First-principles data

crystal  symmetry  method  ρ_calc [g/cm3]  decomposition energy ΔEd (compound minus competing phases) [meV atom⁻¹]  measured
sodium pentafluoroantimonate(III)  P1, triclinic  r2SCAN meta-GGA  3.61  44  Na2SbF5 (orthorhombic, P212121): density 3.541 g/cm³ (X-ray)